Simulation summary

At the r2SCAN meta-GGA level, Ti-for-Si substitution at the (101) twin interface in MnP-type NiSi (substituting on the most open Si site, one solute atom per 1.01 nm²) (remark: not checked against measurements) shows a segregation energy relative to a substitutional site in bulk NiSi (negative = favorable segregation) of -1.03 eV.
At the RPBE level, carbon substituted on an Si site at the coincidence interface of Pnma NiSi(010) with Ta-terminated TaN(0001) in the WC structure (one solute atom per 1.42 nm², matched at 5:19 surface cells, rotated by 7.4°, TaN strained by 3.5% and -3%) (remark: not checked against measurements; an idealized interface, with no sites tried inside the TaN; the solute relaxes over 1 Å off that site) shows an impurity segregation energy at the most favourable site with respect to a substitutional lattice site in bulk NiSi (negative = exothermic) of -2.43 eV.